the reaction CH3CH2OH* → CH3CHOH* + H* on Mo(110) precovered with 1.7 PhEt per nm² (1.75 nm² cell, PhEt: ethylbenzene) was studied in rev-vdW-DF2 (remark: this method missed its lab check on clean surfaces' barriers; the search may have missed a lower arrangement of the layer; any barrier to entering the layer is left out), where its TS energy vs. gas-phase reactant equals -0.06 eV.
An H atom (neighbours Zn at 1.69 Å (which has 4 O), In at 1.91 Å (4 O); nearest O at 2.51 and 2.69 Å) at an O vacancy holding one H (charge -1; as H on metal; the missing O was bonded to 1 In, 1 Ga and 1 Zn; nearest metals In at 1.8 Å, Zn at 2.1 Å, Ga at 2.3 Å, In at 3.2 Å and In at 3.3 Å) in amorphous In-Ga-Zn oxide (In:Ga:Zn = 2:3:1) was studied in r2SCAN (remark: such values missed their lab check, which had only other elements; a learned potential made the glass; it may ionize in a larger cell; metals trap two of the electrons, and in HSE06 such forms are almost never as stable as charge +1; includes a lasting rearrangement of the glass), where its electric quadrupole coupling constant C_Q of the ²H nucleus equals 0.059 MHz and its electric field gradient asymmetry parameter equals 0.27.
Within r²SCAN+rVV10//rev-vdW-DF2, C2H2 on the (100) surface of iridium (remark: the same calculation in rev-vdW-DF2 missed its lab check) is found to have an adsorption energy, with more negative values meaning stronger binding of -4.03 eV and a formation energy relative to CH4(g) and H2(g) of 0.88 eV.
Within r²SCAN with semicore states, an O atom (bonded to 3 Ga at 1.84 to 1.93 Å) in non-crystalline Ga2O3 (defect-free, melt-quenched sample 6) (remark: such values missed their lab check; a learned potential made the glass) is found to have a ¹⁷O quadrupole coupling C_Q (eQV_zz/h) of 5.38 MHz.
Within rev-vdW-DF2, the reaction HCOOH* → COOH* + H* on Ru(0001) precovered with 5.9 O per nm² (1.02 nm² cell) (remark: the barrier may be too high, as the path starts above the reactants' lowest state) is found to have a d(C–H) at the transition state for the bond being cleaved of 1.45 Å, an imaginary frequency of the transition state (magnitude, rigid slab) of 661 cm^-1, a net Bader charge on the adsorbate in the activated complex of -0.45 e and a zero-point energy correction to the forward activation energy of -0.16 eV.
Within optB86b-vdW, an antiparallel bilayer of H-WTe2 in AbA AcA stacking (site order: bottom to top, uppercase = anion) (remark: not checked against measurements; sensitive to the choice of valence shells) is found to have a total energy referenced to the AbA BaB-stacked structure of 100.08 meV per unit cell and a van der Waals gap (distance between facing atomic planes) of 4.142 Å.
SiHCl3 on silicon-terminated tetragonal MoSi2(112) with a pre-existing N(CH3)2 coverage of 4.0 per nm² (supercell area of 1.24 nm²) was studied in rev-vdW-DF2, where its Bader charge on the adsorbate (net) equals -0.01 e, its change in surface work function after adsorption equals 0.11 eV and its highest adsorbate normal-mode frequency (harmonic approximation) equals 2236 cm^-1.
A Ga atom (bonded to 4 O at 1.81 to 1.87 Å) (the 3rd highest in coupling of 3 such) in amorphous oxide with a metal composition of In:Ga:Zn = 1:4:1 (defect-free, melt-quenched sample 6) was studied in r²SCAN with semicore states (remark: such values missed their lab check; a learned potential made the glass), where its gallium-71 quadrupolar coupling C_Q equals -13.3 MHz.
Within LAK ΔSCF on r²SCAN geometries, an In atom (neighbours O at 2.09, 2.13, 2.13, 2.17 and 2.24 Å; nearest metal Zn at 2.89 Å) in amorphous In-Zn oxide (In:Zn = 1:1) (defect-free, quenched sample 7) (remark: not checked against measurements; a learned potential made the glass) is found to have an In 3d chemical shift in binding energy, referenced to the average of all In sites in the defect-free film of -0.27 eV.
Within HSE06 on r²SCAN geometries, an O atom (bonded to 2 Ga and 2 Zn; 2.96 Å from the defect) at interstitial H (charge +1; as a hydroxyl; nearest metals Zn at 2.3 Å, Zn at 2.4 Å, Zn at 2.5 Å, Ga at 2.8 Å and Zn at 2.8 Å) in amorphous oxide with a metal composition of In:Ga:Zn = 1:3:6 (remark: such values missed their lab check; a learned potential made the glass) is found to have a ¹⁷O quadrupole coupling C_Q (eQV_zz/h) of -2.55 MHz.
Within PBEsol on r²SCAN geometries, the recoil ejection of SiCl(NH2) from the surface of rearranged form of amorphous Si3N4 with NH2 and NH, then modified (added HCl: 3.4 per nm²) (kick along the outward normal to the group SiCl(NH2) as a whole, which has 2 Si-N bonds to the surface and whose Si lies 1.89 Å below the highest atom, 1.16 nm² cell at 0 K) (remark: not checked against measurements; a learned potential made the glass) is found to have an unrelaxed removal energy of neutral SiCl(NH2) (all atoms fixed) of 8.30 eV.
Within rev-vdW-DF2, OH on S's site in free-standing monolayer SnS (puckered) is found to have a stable charge state at midgap Fermi level of 1 e.
Within rev-vdW-DF2, Ru(CH3C(CH)C(CH2)CH3) adsorbed on Ru/Si-terminated CsCl-type RuSi(110) precovered with 14.4 Si per nm² (0.97 nm² cell) (remark: this method missed its lab check on clean surfaces; the surface itself rearranges; an adsorbed state may be short-lived; it binds differently on the clean surface) is found to have a ΔΔE_ads vs. clean surface (positive = weaker binding) of -1.29 eV.
A surface Pt atom (bonded to 9 Pt, and to F of the adsorbate; 0.1 Å above the adsorbate-free surface's top heavy atom; one of 2 alike) beside reacted NF3 (split into FN (on Pt) and 2 × F (on Pt)) on adsorbate-free Pt (111) facet (θ = 0.94 nm⁻²) was studied in r²SCAN ΔSCF on r²SCAN+rVV10 geometries (remark: its lab check passed, but had no case like this; other products may be lower), where its EB(Pt 4f7/2) (EF = 0, calibrated to one experimental line) equals 71.50 eV, its platinum 4f7/2 core-electron binding energy shift (ΔCEBE) from the same level in the substrate equals 0.44 eV, its initial-state contribution to the Pt 4f7/2 core-level shift relative to the substrate peak equals 0.37 eV and its screening component of the substrate-referenced platinum 4f7/2 binding-energy shift equals 0.07 eV.
Within rev-vdW-DF2, CN* on Al/Ru-terminated RuAl(110) (supercell area of 1.01 nm²) is found to have a work function Φ at 10.9 nm⁻² of 7.74 eV, a layer-averaged Bader charge of the adsorbates at a surface density of 10.9 nm⁻² of -0.68 e, a work function Φ at 11.8 nm⁻² of 8.13 eV and a layer-averaged Bader charge of the adsorbates at a surface density of 11.8 nm⁻² of -0.64 e.
Within PBEsol on r²SCAN geometries, vacancy-mediated migration of K in metallic silver (Ag) (Fm-3m, no. 225) (occupying the Ag lattice site, associated with a missing Ag atom) (remark: not checked against measurements) is found to have a migration barrier in all three dimensions of 0.75 eV, a highest saddle-point energy for solute jumps, relative to the most stable solute–vacancy pair of 0.04 eV and a solute–vacancy binding energy (positive = attractive) of 0.45 eV.